First-principles data

IrAgCuIn (Pmmm), -2.25% biaxial strain in the (001) plane / vdW-DF-C09 / cell volume per atom: 15.3 Å³/atom
La2FeAlO6 (P4/mmm) / MACE-MPA-0 (machine-learned potential) (remark: without LO-TO splitting) / highest optical phonon frequency at Γ: 592 cm-1